GaAlP2 [R3m]
functional: r2SCAN
dE_g/dP: -16.9 meV/GPa
theoretical band gap volume deformation potential: 1.50 eV
theoretical V(∂E_g^dir/∂V): -5.24 eV
K: 89.1 GPa